First-principles data

compound	symmetry	system	method	computed band gap Eg [eV]
GeSSe	P2/m	sheet, 4 layers	PBEsol	0.00